DFT results

Within r²SCAN+rVV10, BaInSnH (space group P3m1, no. 156) is found to have a net magnetic moment μ of 0.00 μ_B/atom. calcite-type AlBO3 was studied in r²SCAN+rVV10, where its net magnetic moment μ equals 0.00 μ_B/atom.